Simulation summary

We ran SevenNet-l3i5 (machine-learned potential) on PdAg2CuSn2 in Immm, No. 71 and found that its average volume per atom is 19.3 A^3/atom.